Calculated properties

We ran r2SCAN+rVV10//rev-vdW-DF2 on BH2I(ads) on Mo(321) (remark: the same calculation in rev-vdW-DF2 missed its lab check) and found that its energy of adsorption (negative = exothermic) is -3.64 eV and its formation energy relative to BH3(g), HI(g) and H2(g) is -4.34 eV.

We ran rev-vdW-DF2 on HBr adsorbate on the clean (110) surface of tungsten (associative (non-dissociative) adsorption at 0.88 nm⁻²) (remark: the same calculation in r2SCAN+rVV10 missed its lab check; at best metastable, as a reacted form is lower in r2SCAN+rVV10) and found that its adsorption energy, defined as E(adsorbate/surface) − E(surface) − E(free adsorbate) is -0.43 eV.